First-principles data

DD-r2SCAN gives Co on Al's site in alpha-Al2O3 (R-3c) (net spin 2 μB at charge 0 and 3 μB at charge -1, in a metastable form at charge 0) (remark: a lower electronic state was found; such values missed their lab check) a 0 K emission peak width (FWHM) for capture of a CBM electron by the 0 charge state of 0.79 eV and a FWHM at 0 K of the luminescence from hole capture by a centre of charge -1 of 0.71 eV.
r2SCAN predicts that a Ge_Si-S_Si pair in c-silicon (overall spin moment 1 μB when the defect charge is +1, 0 μB when it is 0) (remark: such values missed their lab check) has a 0 K emission peak width (FWHM) for capture of a CBM electron by the +1 charge state of 0.05 eV and a FWHM at 0 K of the luminescence from hole capture by a centre of charge 0 of 0.04 eV.